Within DFT (r2SCAN), Y2AgGa8 (P4/mmm) is found to have a reflectance (450 nm) of 70 %, a reflectance (550 nm) of 70 %, a reflectance (633 nm) of 69 % and a reflectance (650 nm) of 68 %.